Within PBEsol + Kubo-Greenwood, amorphous Ru45W30C25 (a-Ru45W30C25) (melt-quenched, atoms at rest) (remark: the same calculation in r2SCAN missed its lab check on glasses; some light atoms bonded to each other; a learned potential made the glass) is found to have a residual resistivity of 140 uOhm cm.
A random distribution of Zn on the Ir sublattice of cubic Ir (space group Fm-3m) (2.9 per 100 lattice sites, atoms at rest, averaged over directions) was studied in r2SCAN + Kubo-Greenwood on PBEsol geometries, where its residual resistivity ρ0 equals 11.2 uOhm cm and its residual electrical resistivity normalized by defect concentration equals 3.9 μΩ cm per % of sites.